Calculated properties

## third intermediate of the wet etch of Sc2O3 by aqueous HF2⁻, for cleavage of the Sc-O bond of the cluster ScF2(H2O)-OSc(OH)2(H2O), 3 further explicit waters, etchant at 1 mol/L, a path on which the metal first binds the new group; at this point: with the bond whole and a new group other than water on the metal
B3LYP-D4/C-PCM results
internuclear distance of the scissile Sc–O bond to the leaving group: 2.374 Å